Calculated properties

Task: estimate the r2SCAN meta-GGA result for Be1 O6 V2 (C2/c).
Answer: VB1–VB2 splitting 0.00 eV

Q: What does r2SCAN+rVV10 give for Ba2 Ca1 Po3 (P-3m1)?
A: The VB1–VB2 splitting is 0.00 eV.

Q: What does r2SCAN meta-GGA give for ordered NaBr0.5Cl0.5O3 (P21)?
A: The VB1–VB2 splitting is 0.00 eV.

Task: estimate the r2SCAN+rVV10 result for K2SnGeCl6 (R3).
Answer: VB1–VB2 splitting 2.04 eV

Task: estimate the r2SCAN+rVV10 result for Rb1 Sc5 Te8 (C2/m).
Answer: VB1–VB2 splitting 0.01 eV

Task: estimate the r2SCAN+rVV10 result for K1 Te2 Tm1 (R-3m).
Answer: VB1–VB2 splitting 0.00 eV

Q: What does r2SCAN meta-GGA give for K2 O8 Rb1 Sc1 V2 (P-3m1)?
A: The VB1–VB2 splitting is 0.00 eV.

Q: What does r2SCAN+rVV10 give for BaCuCl3 (P21/c)?
A: The VB1–VB2 splitting is 0.00 eV.

Q: What does r2SCAN+rVV10 give for BaCdS2 (Pnma)?
A: The VB1–VB2 splitting is 0.00 eV.

Task: estimate the r2SCAN meta-GGA result for Mg1 S1 (Pmmn).
Answer: VB1–VB2 splitting 0.00 eV

Task: estimate the r2SCAN meta-GGA result for Ag1 Ge1 Li1 O3 (Pnma).
Answer: VB1–VB2 splitting 0.00 eV

Task: estimate the r2SCAN+rVV10 result for Cs3BaPb2Cl9 (P-3m1).
Answer: VB1–VB2 splitting 1.36 eV

Task: estimate the r2SCAN+rVV10 result for C10H6CaN4O4 (I41/amd).
Answer: VB1–VB2 splitting 0.00 eV

Task: estimate the r2SCAN meta-GGA result for CaAl2Si2O7(OH)2·H2O (Pnma).
Answer: VB1–VB2 splitting 0.00 eV

Q: What does r2SCAN meta-GGA give for Cs2NaSc3F12 (R-3m)?
A: The VB1–VB2 splitting is 0.00 eV.

Task: estimate the r2SCAN meta-GGA result for As1 Be1 Ge1 P1 (Cc).
Answer: VB1–VB2 splitting 0.01 eV

Task: estimate the r2SCAN meta-GGA result for N1 Nd3 S3 (Pnma).
Answer: VB1–VB2 splitting 0.00 eV

Task: estimate the r2SCAN+rVV10 result for ordered Cs0.5Li0.5AgBr2 (I222).
Answer: VB1–VB2 splitting 1.30 eV

Task: estimate the r2SCAN+rVV10 result for Bi1 In1 Sr1 (P3m1).
Answer: VB1–VB2 splitting 1.03 eV

Q: What does r2SCAN meta-GGA give for Na3Ca3InP4 (P63mc)?
A: The VB1–VB2 splitting is 0.18 eV.

Task: estimate the r2SCAN meta-GGA result for Hg1 O5 P1 Tl1 (C2/c).
Answer: VB1–VB2 splitting 0.21 eV

Task: estimate the r2SCAN+rVV10 result for Br10 Ni1 Tb6 (P-1).
Answer: VB1–VB2 splitting 0.11 eV

Q: What does r2SCAN meta-GGA give for La1 O6 Pd1 Sb1 (P-31c)?
A: The VB1–VB2 splitting is 0.00 eV.

Task: estimate the r2SCAN+rVV10 result for Ba1 Bi2 K2 Pb1 (Pmc21).
Answer: VB1–VB2 splitting 0.37 eV